Simulation summary

Q: What does rev-vdW-DF2 give for splitting of chemisorbed AlH2I into adsorbed AlH2 and an iodine adatom on Al-terminated Al3Ti(110) (remark: this method puts whole depositions too far uphill)?
A: The reaction energy with each species adsorbed separately is 0.18 eV.

Q: What does harmonic transition-state theory on RPBE//rev-vdW-DF2 give for CH3O(a) → CH3(a) + O(a) on the Ni(111) facet?
A: The lg(k_fwd/s⁻¹) at 200 °C is -0.9, the lg(k_fwd/s⁻¹) at 300 °C is 1.6, the lg(k_fwd/s⁻¹) at 400 °C is 3.3 and the log10 of the reverse reaction rate per site in s⁻¹ at unit coverages and 300 °C is -0.1.